[RPBE//rev-vdW-DF2] nickel disilicide [Fm-3m], (111)-oriented surface, outer planes as cut: Ni/Si/Si/Ni at depths of 0.0/0.8/2.4/3.1 Å (remark: not checked against measurements): surface energy per unit area (at mid-range chemical potentials) = 1.60 J m⁻²
[rev-vdW-DF2] dissociation step *Al(CH3)3I → *Al(CH3)2I + *CH3 on the (111) facet of Cu: transition-state Al–C bond length for the bond being broken = 3.35 Å, magnitude of the imaginary frequency at the transition state in the rigid-slab approximation = 28 cm-1, net QTAIM charge on the adsorbate in the transition state = -0.26 e, zero-point energy contribution to the forward activation barrier = 0.01 eV